According to SCAN, hexagonal ScTaInC (P6̄m2, #187) (ordered P6̄m2 structure with 0% unlike-atom pairs) (remark: doubtful: it includes the strain energy of another functional's geometry) has an energy relative to the P-6m2 order with 33% unlike pairs of 96.40 meV/atom.
At the optB88-vdW level, trigonal Ga₂SeS (P3m1, #156) (ordered P3m1 structure with 0% unlike-atom pairs) (remark: doubtful: it includes the strain energy of another functional's geometry) shows an energy relative to the P-6m2 order with 33% unlike pairs of -0.216 meV/atom.
At the LDA level, TaAsCl (P-6m2) (P-6m2 order with 0% unlike pairs) (remark: doubtful: it includes the strain energy of another functional's geometry) shows an energy relative to the P-6m2 order with 33% unlike pairs of -78.14 meV/atom.